Task: estimate the HISS result for a neutral Pd vacancy (9-fold site) in MgZrPd (space group P31m) (27-atom cell) (remark: doubtful: the average over energy may be far from the value at the Fermi level itself, and can even change the other way).
Answer: density of electronic states g(E) within roughly 0.4 eV on either side of the Fermi level 0.609 states/eV per atom

Q: What does r²SCAN give for cadmium incorporated on the copper sublattice in Au4CuGa2Sr (space group R-3m, rhombohedral) (1 out of 4)?
A: The substitution energy is 0.0 eV.

Q: What does BLYP give for gold incorporated on the platinum sublattice (10-fold site) in orthorhombic Pt3Si (4.17% Au-doped)?
A: The density of electronic states g(E) within roughly 0.4 eV on either side of the Fermi level is 0.322 states/eV per atom.

Q: What does GAM give for the (100) facet of Cl2H3Rb5 (space group C2/m, monoclinic) (18.7 Å thick film)?
A: The valence band maximum below the vacuum level is 2.7 eV.

Task: estimate the PBEsol result for a nanosheet of S3Zr (space group P21/m, monoclinic) (2L).
Answer: CBM depth below vacuum 4.9 eV

Q: What does BLYP give for the (100) facet of GaSn2Zr5 (space group I4/mcm, tetragonal) (11.1 Å thick film)?
A: The density of electronic states g(E) within roughly 0.2 eV on either side of the Fermi level is 1.089 states/eV per atom.

Q: What does mBJ give for hexagonal-diamond Ge (space group P63/mmc, hexagonal)?
A: The calculated largest eigenvalue gap in the neighborhood of the Fermi level is 0.465 eV and the calculated E_gap (HOMO-LUMO) is 0.465 eV.

Q: What does PBEsol give for Ta substituting for W in WMo2Al (space group P42/mmc) (1 in 8)?
A: The density of electronic states g(E) within roughly 0.4 eV on either side of the Fermi level is 0.410 states/eV per atom.

Q: What does r²SCAN give for Mo5Ta7W4 (space group P-43m, cubic)?
A: The ΔHf is -0.1 eV/atom.

Task: estimate the r²SCAN result for HgMg3Se2Te2 (space group Cmm2, orthorhombic).
Answer: effective mass of electrons 0.16 m_e

Task: estimate the HSE06 result for sulfur incorporated on the oxygen sublattice (site 1 of 2) in trirutile Bi2MgO6 (1 out of 24) (remark: doubtful: it includes the strain energy of another functional's geometry).
Answer: substitution energy 3.0 eV

Task: estimate the PBEsol result for the (010) facet of Ge3NbTa4 (space group I4/mcm, tetragonal) (10.1 Å thick film).
Answer: density of electronic states g(E) within roughly 0.2 eV on either side of the Fermi level 0.775 states/eV per atom